First-principles data

HSE06 hybrid DFT gives Li2Sr3GeTe2 (space group P-3m1) a calculated lowest direct bandgap of 0.78 eV and a calculated electronic band gap E$_g$ with SOC included of 0.12 eV. HSE06 hybrid DFT gives Hg6Si2O7 (space group C2/m) a calculated lowest direct bandgap of 2.76 eV and a calculated electronic band gap E$_g$ with SOC included of 2.38 eV. HSE06 hybrid DFT predicts that MgIn$_2$O$_4$ (magnesium indate) (space group P4$_1$22) has a calculated lowest direct bandgap of 3.07 eV and a calculated electronic band gap E$_g$ with SOC included of 3.05 eV. r2SCANh gives AgBi$_{12}$In$_{19}$O$_{48}$ (space group P-1) a calculated lowest direct bandgap of 2.01 eV and a density of 7.87 g/cc. HSE06 hybrid DFT gives La$_3$Sc$_2$AsS$_6$ (space group Cmc2$_1$) a calculated lowest direct bandgap of 1.46 eV and a calculated electronic band gap E$_g$ with SOC included of 1.32 eV. HSE06 hybrid DFT gives MgAuScO$_3$ (space group R-3m) a calculated lowest direct bandgap of 3.10 eV and a calculated electronic band gap E$_g$ with SOC included of 2.84 eV. HSE06 hybrid DFT predicts that HgCd3Te4 (space group I-42m) has a calculated lowest direct bandgap of 1.15 eV. Experimentally, Cd0.75Hg0.25Te (alloy, F-43m) has an optical gap of 1.15 eV (film, electrodeposited as x = 0.72, annealed at 300 C with Hg loss, optical absorption). HSE06 hybrid DFT predicts that NbRhSn (space group F-43m) has a calculated lowest direct bandgap of 1.54 eV and a calculated electronic band gap E$_g$ with SOC included of 1.28 eV.